Computed values

According to HSE06, H interstitial close to the Si(001)/Al2O3 interface (0.2 Å into the Si from interface 2, the lower (001) face of Si against Al2O3, bonded to 1 O at charge +1, bonded to 1 Si at charge -1, Fermi level at the VBM of Si, against H2 molecules) (remark: one site in one model; not converged with the cell's size; its depth differs with its charge; not checked against measurements) has a formation energy (q = +1) of 0.06 eV.